InCu₃O₂ in Pccm, orthorhombic, neutral copper-on-indium antisite defect, 24-atom cell; r2SCAN meta-GGA; mean outward displacement of first-shell atoms from the defect site -0.398 Å; largest atomic shift in the host crystal 0.436 Å
ScTiPd₂ in P4/mmm, tetragonal, neutral missing palladium atom, 32-atom cell; r2SCAN meta-GGA; mean outward displacement of first-shell atoms from the defect site -0.022 Å; largest atomic shift in the host crystal 0.152 Å
ordered PbS₀.₁₂₅Se₀.₈₇₅ in Pmmm, orthorhombic, neutral missing lead atom (site 2 of 4), 32-atom cell; r2SCAN meta-GGA; mean outward displacement of first-shell atoms from the defect site 0.031 Å; largest atomic shift in the host crystal 0.145 Å
K2AgCoH6 in P-3m1, neutral K vacancy, 30-atom cell; r2SCAN meta-GGA; mean outward displacement of first-shell atoms from the defect site 0.140 Å; largest atomic shift in the host crystal 0.260 Å
ScZn₂BiO₆ in R3, rhombohedral, neutral missing oxygen atom (site 2 of 2), 40-atom cell; r2SCAN meta-GGA; mean outward displacement of first-shell atoms from the defect site 0.131 Å; largest atomic shift in the host crystal 0.355 Å
Ta₂W₃C₅ in P-6m2, hexagonal, neutral tungsten-on-tantalum antisite defect, 40-atom cell; r2SCAN meta-GGA; mean outward displacement of first-shell atoms from the defect site -0.029 Å; largest atomic shift in the host crystal 0.035 Å
ordered GaP₀.₂₅As₀.₅Sb₀.₂₅ in Amm2, orthorhombic, neutral missing arsenic atom, 32-atom cell; r2SCAN meta-GGA; mean outward displacement of first-shell atoms from the defect site -0.197 Å; largest atomic shift in the host crystal 1.035 Å
KGa₃ in F222, orthorhombic, neutral missing potassium atom (19-fold site), 24-atom cell; DFT (PBEsol); mean outward displacement of first-shell atoms from the defect site -0.071 Å; largest atomic shift in the host crystal 0.676 Å
Li₃MoO₃F₃ in R3, rhombohedral, neutral missing molybdenum atom, 40-atom cell; r2SCAN meta-GGA; mean outward displacement of first-shell atoms from the defect site -0.702 Å; largest atomic shift in the host crystal 0.773 Å
NbSiC₂ in Pmn2₁, orthorhombic, neutral missing carbon atom (next to 3 Nb and 1 Si), 32-atom cell; r2SCAN meta-GGA; mean outward displacement of first-shell atoms from the defect site -0.151 Å; largest atomic shift in the host crystal 0.278 Å
ZrNi₃Ge₂Si₂ in Pm, monoclinic, neutral missing germanium atom (6-fold site), 32-atom cell; r2SCAN meta-GGA; mean outward displacement of first-shell atoms from the defect site 0.043 Å; largest atomic shift in the host crystal 0.976 Å
Zr5AgIn3 in P63/mcm, neutral Zr vacancy (14-fold site), 36-atom cell; r2SCAN meta-GGA; mean outward displacement of first-shell atoms from the defect site -0.018 Å; largest atomic shift in the host crystal 0.086 Å
SrGeN₂ in I-42d, tetragonal, neutral germanium-on-strontium antisite defect, 32-atom cell; r2SCAN meta-GGA; mean outward displacement of first-shell atoms from the defect site -0.069 Å; largest atomic shift in the host crystal 0.101 Å
BaSr3S4 in P4/mmm, neutral S vacancy (next to 6 Sr), 32-atom cell; r2SCAN meta-GGA; mean outward displacement of first-shell atoms from the defect site 0.013 Å; largest atomic shift in the host crystal 0.019 Å
Ca₃RhFeO₆ in R-3c, rhombohedral, neutral iron-on-rhodium antisite defect, 44-atom cell; HSE06 hybrid DFT; mean outward displacement of first-shell atoms from the defect site -0.016 Å; largest atomic shift in the host crystal 0.045 Å
Rh₃Cu in I4/mmm, tetragonal, neutral missing copper atom, 32-atom cell; r2SCAN meta-GGA; mean outward displacement of first-shell atoms from the defect site -0.029 Å; largest atomic shift in the host crystal 0.030 Å